Simulation summary

Calculations on a (10-15) grain boundary in Ru with S in hole 2 and S for its roomy atom and C for its tight atom with PET-MAD (a learned potential) yield an energy of segregation per defect of -0.661 eV, a grain-boundary energy γGB of 0.714 J m-2 and a GB excess volume of 1.09 Å.

Calculations on the O-decorated Σ11(113) Cu GB (interstitial positions 1 and 2 occupied, 2-fold cell) with PET-MAD (a learned potential, grain ang: 18, relaxed ang: 12) yield an energy of segregation per defect of -0.654 eV, a grain-boundary energy γGB of -0.641 J m-2 and a GB excess volume of 0.881 Å.

Calculations on a Σ5(310) grain boundary in Mo with S in hole 1 and S in hole 2 with PET-MAD (a learned potential) yield an energy of segregation per defect of -2.13 eV and a GB excess volume of 1.78 Å.

Calculations on a Σ5(310) grain boundary in Mo with Cl for its roomy atom with PET-MAD (a learned potential) yield an energy of segregation per defect of -2.66 eV, a grain-boundary energy γGB of -1.07 J m-2 and a GB excess volume of 1.06 Å.

With PET-MAD (a learned potential), we obtain for a Σ7(0001) twist GB in ruthenium containing substitutional sulfur at the compressed site an energy of segregation per defect of -1.22 eV, a grain-boundary energy γGB of 0.653 J m-2 and a GB excess volume of 0.390 Å.

Calculations on a Σ27(115) copper grain boundary with sulfur replacing the host atom at the crowded site with PET-MAD (a learned potential) yield an energy of segregation per defect of -0.0883 eV and a GB excess volume of 1.32 Å.

With PET-MAD (a learned potential), we obtain for the ruthenium (10-12) grain boundary co-doped with carbon (interstitial site 2) and oxygen (tight substitutional site) an energy of segregation per defect of -0.991 eV and a GB excess volume of 0.864 Å.

Calculations on a Σ9(114) grain boundary in W (structure 2) with N at interstitial site 1 with PET-MAD (a learned potential) yield an energy of segregation per defect of -1.93 eV and a GB excess volume of 0.358 Å.

With r2SCAN (our DFT code, relaxing), we obtain for Cu Σ5(310) GB + V_Cu (loose site) an energy of segregation per defect of 0.206 eV, a GB excess volume of 0.926 Å and a RA product of 0.3548 fΩ m².

Calculations on a Σ5(210) grain boundary in Ir with P in hole 1 and B in hole 2, in a 2-fold cell with LDA (VASP, on a learned potential's structure) yield an energy of segregation per defect of -1.78 eV.

With r2SCAN (our DFT code, relaxing), we obtain for a Σ3(112) grain boundary in Mo with O in hole 1 and O in hole 2 and S for its tight atom, in a 2-fold cell an energy of segregation per defect of -1.31 eV, a grain-boundary energy γGB of -1.99 J m-2 and a GB excess volume of 1.10 Å.

Calculations on a Σ13(134) GB in Ir with H_i (site 2) + H_i (site 3) + P_Ir (roomy site) + Si_Ir (tight site) with PET-MAD (a learned potential) yield an energy of segregation per defect of -0.63 eV, a grain-boundary energy γGB of 0.62 J m-2 and a GB excess volume of 1.06 Å.

Calculations on a Σ3(112) grain boundary in Mo with S in hole 1 and C in hole 2, in a 3-fold cell with PET-MAD (a learned potential) yield an energy of segregation per defect of -0.358 eV, a grain-boundary energy γGB of 0.271 J m-2 and a GB excess volume of 0.561 Å.

Calculations on a 3-fold supercell of the Σ11(113) iridium boundary with Si solute occupying the compressed lattice site with PET-MAD (a learned potential) yield an energy of segregation per defect of 0.127 eV and a GB excess volume of 0.483 Å.

Calculations on a Σ = 13 (134) copper grain boundary with C inserted in cavity 1 and a second C in place of the tightly packed Cu atom with r2SCAN (our DFT code, on a learned potential's structure, mesh ang: 48) yield an energy of segregation per defect of -1.35 eV and a grain-boundary energy γGB of -0.375 J m-2.

Calculations on the second variant of the Σ19(116) boundary in molybdenum with the atom at the large-volume site removed from a 2-fold cell with DFT (r2SCAN) yield an energy of segregation per defect of -0.719 eV, a grain-boundary energy γGB of 2.82 J m-2, a GB excess volume of 0.314 Å and a RA product of 0.8972 fΩ m².

With DFT (r2SCAN), we obtain for a Σ3(112) grain boundary in Ir with H in hole 1 and Si for its tight atom an energy of segregation per defect of -0.384 eV, a GB excess volume of 1.02 Å and a RA product of 0.8767 fΩ m².

Calculations on a Σ17(410) grain boundary in W with F in hole 2 and S in hole 3 and O for its roomy atom with DFT (r2SCAN) yield an energy of segregation per defect of -3.24 eV, a grain-boundary energy γGB of -1.00 J m-2, a GB excess volume of 1.38 Å and a RA product of 2.167 fΩ m².

With DFT (r2SCAN), we obtain for a Σ5(210) GB in Mo with O substituted at the compressed site an energy of segregation per defect of -3.07 eV, a grain-boundary energy γGB of 0.0293 J m-2 and a GB excess volume of 0.552 Å.

With PET-MAD (a learned potential), we obtain for a Σ17(223) grain boundary in Cu with Si in hole 1 and Si in hole 2 and H for its roomy atom an energy of segregation per defect of 0.164 eV, a grain-boundary energy γGB of 1.01 J m-2 and a GB excess volume of 1.23 Å.

Calculations on a (10-13) grain boundary in ruthenium doped substitutionally with oxygen at the site of large local atomic volume with PET-MAD (a learned potential) yield an energy of segregation per defect of -0.15 eV and a GB excess volume of 0.721 Å.

With PET-MAD (a learned potential), we obtain for a (11-24) grain boundary in Ru, second form, with its tight atom taken out an energy of segregation per defect of -1.88 eV, a grain-boundary energy γGB of 1.99 J m-2 and a GB excess volume of 0.308 Å.

With DFT (r2SCAN), we obtain for a Σ5(210) grain boundary in Cu, second form, with C in hole 2 and O for its roomy atom an energy of segregation per defect of -0.806 eV, a grain-boundary energy γGB of 0.202 J m-2, a GB excess volume of 0.898 Å and a RA product of 0.5129 fΩ m².

With LDA (Quantum ESPRESSO, on a learned potential's structure), we obtain for the Ru (21-30) grain boundary with C at interstitial site 1 an energy of segregation per defect of -1.66 eV and a grain-boundary energy γGB of 1.21 J m-2.